Calculations on a Bi_Ta center (next to 4 Ta and 12 V) in HfTa3V8 intermetallic (P3m1) (11.1% Bi doping) with r2SCAN yield a unit-cell edge length a of 5.114 Å, a unit-cell edge length c of 8.131 Å, a mean dopant-site bond length (CN = 16) of 3.051 Å and a relative variation of the volume per atom of 1.084 %.
With PET-MAD-S 1.6 (machine-learned potential), we obtain for Ti6AuAs2 (titanium gold arsenide) (P-62m) a volume per atom of 16.6 Å³ per atom.
Calculations on an As_Se center (site 1 of 4) in PbCd3Se4 (lead cadmium selenide) (Pm) (6.25% As doping) with r2SCAN yield a unit-cell edge length a of 7.377 Å, a b-axis lattice constant of 4.359 Å, a unit-cell edge length c of 7.704 Å, a mean dopant-site bond length (CN = 4) of 2.683 Å and a relative variation of the volume per atom of 1.287 %.
Calculations on MgIn5O8 (F-43m) with AM05 yield a density of states within about 0.4 eV of the Fermi energy of 0.078 states/eV per atom.
Calculations on a Zr_Nb center (site 1 of 2) in Nb4ZnAlC2 (niobium zinc aluminum carbide) (P-6m2) (1-in-16 replacement) with SevenNet-0 (machine-learned potential) yield a substitution energy of -0.27 eV.
Calculations on La2Pd6Zn intermetallic (P-3m1) with PBEsol yield an elastic modulus C33 of 155.1 GPa, an elastic modulus C44 of 24.57 GPa, a VRH Poisson's ratio of 0.372, a speed of sound (longitudinal, polycrystalline) of 4.131 km s⁻¹, a transverse sound velocity v_t of the polycrystalline aggregate of 1.863 km s⁻¹ and a Debye characteristic temperature from elastic data of 237.1 K.
Calculations on cadmium oxide(10-10) (P63/mmc) (t_film = 10.0 Å) with r2SCAN yield an ionization potential of 5.28 eV.
With PET-OMAD-S (machine-learned potential), we obtain for the (010) facet of Sc3Cu intermetallic (Immm) (t_film = 9.5 Å) a surface energy γ of 1.03 J m-2.